{"compound": "Bi1 Te5 Y6", "space_group": "C2/m", "method": "r²SCAN+rVV10", "Y 4d projected DOS at the Fermi level (states/eV per Y atom)": 0.86, "Bi 6s projected DOS at the Fermi level (states/eV per Bi atom)": 0.007, "Bi 6p projected DOS at the Fermi level (states/eV per Bi atom)": 0.12, "Te 5s projected DOS at the Fermi level (states/eV per Te atom)": 0.008, "Te 5p projected DOS at the Fermi level (states/eV per Te atom)": 0.074}
{"compound": "Ce1 H4 Ir1", "space_group": "C2/c", "method": "r2SCAN", "energy above hull (E_hull) [meV/atom]": 9, "crystal binding energy relative to isolated atoms [eV per atom]": 4.01, "calculated density [g cm⁻³]": 8.66, "heat of formation with spin-orbit effects included [eV per atom]": -0.593}
{"compound": "Al1 Zn7", "space_group": "I4/mmm", "method": "r2SCAN", "spectral extent of optical hyperbolicity [eV]": 0.00, "mean ε2 over 800–2500 nm (interband only, no Drude term)": 29}
{"compound": "Ca1 Zn1", "space_group": "Cmcm", "method": "r2SCAN", "plasma frequency [eV]": 5.09, "root-mean-square Fermi velocity [×10⁵ m/s]": 5.85, "electrical resistivity times electron MFP [×10⁻¹⁶ Ω m²]": 12.1, "ωp,min [eV]": 3.75, "max. plasma freq. [eV]": 6.22, "product of bulk resistivity and mean free path (ρ0λ) along the optimal axis [×10⁻¹⁶ Ω m²]": 8.21}
{"compound": "Ni1 Pd1 Se2", "space_group": "P-1", "method": "r2SCAN", "plasma frequency [eV]": 0.49, "root-mean-square Fermi velocity [×10⁵ m/s]": 2.03, "electrical resistivity times electron MFP [×10⁻¹⁶ Ω m²]": 475, "ωp,min [eV]": 0.33, "max. plasma freq. [eV]": 0.61, "product of bulk resistivity and mean free path (ρ0λ) along the optimal axis [×10⁻¹⁶ Ω m²]": 338}
{"compound": "Au1 Ga2 Ti2", "space_group": "P4/mbm", "method": "r2SCAN", "average Bader charge of Ti [e]": 1.31, "average Bader charge of Au [e]": -1.39, "average Bader charge of Ga [e]": -0.62}
{"compound": "Mg2 O8 Pt3", "space_group": "R-3m", "method": "r2SCAN", "elastic tensor component C11 [GPa]": 263, "elastic tensor component C12 [GPa]": 105, "elastic tensor component C13 [GPa]": 85.0, "elastic tensor component C33 [GPa]": 235, "elastic tensor component C44 [GPa]": 16.8, "elastic tensor component C14 [GPa]": -0.6}
{"compound": "Al1 Li4 Mg1 Pt2", "space_group": "P-4m2", "method": "r2SCAN", "theoretical band gap with SOC [eV]": 0.00}
{"compound": "ordered CrAs0.5P0.5", "space_group": "Pmmn", "method": "r2SCAN", "average Bader charge of Cr [e]": 1.03, "average Bader charge of As [e]": -0.91, "average Bader charge of P [e]": -1.16}
{"compound": "Ba1 Cu2 Se3", "space_group": "P21/m", "method": "r2SCAN", "ε′(633 nm)": 2.7, "imaginary permittivity ε″ at 633 nm": 5.0}
{"compound": "Ba2 Mg6 Zn3", "space_group": "P-62m", "method": "r2SCAN", "ε′(633 nm)": -10, "imaginary permittivity ε″ at 633 nm": 7.7}
{"compound": "Rh2 Ru1 Ta1", "space_group": "P4/mmm", "method": "r2SCAN", "mean atoms-in-molecules (AIM) basin volume for Ta [Å3]": 12.1, "mean atoms-in-molecules (AIM) basin volume for Ru [Å3]": 15.1, "mean atoms-in-molecules (AIM) basin volume for Rh [Å3]": 15.2}